First-principles data

| Compound | Symmetry | experiment | Theory | Bulk elastic modulus [GPa] |
|---|---|---|---|---|
| rubidium indium telluride RbInTe | P6_3mc, #186 | - | r2SCAN+rVV10 | 18 |
| Ir-Ga compound Ir7Ga | Fm-3m, #225 | - | DFT (r2SCAN) | 342 |
| K-Pt compound KPt5 | P6/mmm, #191 | - | DFT (r2SCAN) | 161 |
| yttrium scandium ruthenium oxide Y8Sc23RuO48 | P2, #3 | - | DFT (r2SCAN) | 176 |
| yttrium silver selenide Y2AgSe | Cmcm, #63 | - | r2SCAN+rVV10 | 79 |
| indium nitride InN | F-43m, #216 | InN (wurtzite, P63mc): bulk modulus = 126 GPa | DFT (r2SCAN) | 139 |
| Ag8MnSn3Te4S8 | Fmm2, #42 | - | r2SCAN+rVV10 | 52 |
| ScFeSi | Pnma | - | DFT (PBEsol) | 152 |
| scandium carbide Sc5C | C2/m, #12 | - | DFT (r2SCAN) | 66 |
| Bi8CuAl7(BO3)16 | P1, #1 | - | DFT (r2SCAN) | 28 |
| titanium cadmium oxide Ti3Cd3O | Fd-3m, #227 | - | r2SCAN+rVV10 | 124 |
| GdTaO4 | P2/c | - | DFT (r2SCAN) | 159 |